First-principles data

[RPBE on r²SCAN geometries] platinum (Pt) (space group No. 225), interstitial N atom at a coherent twin interface on the (111) plane (remark: not checked against measurements): segregation energy (on the lowest site in the fault, negative if bound) = -0.171 eV